an adlayer of SiF on Rh(111), 1.01 nm² cell by RPBE//rev-vdW-DF2 (remark: the surface itself rearranges; at best metastable in rev-vdW-DF2) -> mean formation energy per adsorbate at 15.9 per nm², referenced to HF(g), SiH₄(g) and H₂(g) -1.15 eV
adlayer of Me-amd on Al/Ni-terminated NiAl(110), 1.64 nm² cell, Me-amd: N,N'-dimethylacetamidinate by optB88-vdW//rev-vdW-DF2 (remark: not checked against measurements) -> mean formation energy per adsorbate at 0.6 per nm², referenced to CH₄(g), NH₃(g) and H₂(g) 2.96 eV, mean formation energy per adsorbate at 1.2 per nm², referenced to CH₄(g), NH₃(g) and H₂(g) 2.95 eV, mean formation energy per adsorbate at 1.8 per nm², referenced to CH₄(g), NH₃(g) and H₂(g) 2.96 eV, mean formation energy per adsorbate at 2.4 per nm², referenced to CH₄(g), NH₃(g) and H₂(g) 2.95 eV, mean formation energy per adsorbate at 3.0 per nm², referenced to CH₄(g), NH₃(g) and H₂(g) 3.02 eV, mean formation energy per adsorbate at 3.7 per nm², referenced to CH₄(g), NH₃(g) and H₂(g) 3.15 eV
an adlayer of NbCp on Si-terminated NbSi2(10-12), 2.05 nm² cell by rev-vdW-DF2 (remark: not checked against measurements; the surface itself rearranges; lies above a mixture of thinner and denser layers in rev-vdW-DF2) -> mean reaction energy per adsorbate for forming the adlayer from Nb(s), CH₄(g) and H₂(g), at 4.4 nm⁻² 4.67 eV
an adlayer of SiCl on Ru(0001), 1.02 nm² cell by r²SCAN+rVV10//rev-vdW-DF2 -> mean formation energy per adsorbate at 10.8 per nm², referenced to SiH₄(g), HCl(g) and H₂(g) -2.37 eV